Simulation summary

Crystal	Symmetry	System	Theory	Computed Eg [eV]
Sc₄AsS₃	I4/mmm	-	HSE12	0.00
ordered GeS₁.₅Se₀.₅	Cm	-	HSE06+D3(BJ)	2.54
ordered Ga₀.₅Al₀.₅BN₂	R3m	-	DSH	4.81
Hf₄SiC₂As	P-6m2	fixed Ti₄SiC₂As cell	DFT-PBEsol	0.00
ZrCl₄	I-42m	-	PBEsol0	6.50
PdAu₃	Fmmm	-	hybrid DFT (HSE06)	0.00
AgRhCu₃	P2/m	-	DFT (r2SCAN)	0.00
VFe₄AlGe₂	R-3m	-	DD-r2SCANH+SOC	0.62